At the r²SCAN+D3(BJ) level, neutral interstitial Sn (Snᵢ) in ordered SnS₁.₇₅Se₀.₂₅ (#6) (24-atom cell, from the pure elements) (remark: doubtful) shows a defect formation enthalpy ΔHf of 0.97 eV.

According to DFT-r2SCAN, a neutral O interstitial in Si3C (P-4m2) (32-atom cell, Si-rich) (remark: doubtful: it includes the strain energy of another functional's geometry) has a defect formation enthalpy ΔHf of -2.46 eV.